First-principles data

Formula, Space group, System, Theory, Remark, CBM depth below vacuum [eV]
PdTeI2, P21/m, "atomically thin sheet, 2 layers", rev-vdW-DF2, -, 5.59
BaGeO3, P212121, "(100) surface, 6.8 Å film", HSE06, -, 1.26
In3SeF7, -, sheet, r2SCAN, doubtful, 4.27
Cd2SnGeAs4, I-42m, "(100) surface plane, 8.8 Å film", PBEsol, -, 4.80
SrO2, Immm, "(110) surface, 9.1 Å film", r2SCAN, -, 1.22
AlCl3, R-3, "sheet, 2 layers", rev-vdW-DF2, -, 2.51
MgAcReO6, P312, "(11-20) surface plane, 5.2 Å film", revTPSS, -, 4.46
Cs2MnBr6, Fm-3m, "(110) surface, 11.2 Å film", HISS, -, 6.05
Ag2SnSTe2, Cmc21, "(100) surface, 6.6 Å film", r2SCAN+D3(BJ), -, 4.27
InAl4As4Sb, R3m, "(11-20) surface plane, 8.3 Å film", HSE06, -, 3.94
MgPb4Se5, C2/m, "(100) surface plane, 12.2 Å film", vdW-DF-C09, -, 3.36
β-Sr2GeN2, -, "(110) surface plane, 9.7 Å film", r2SCAN, -, 2.06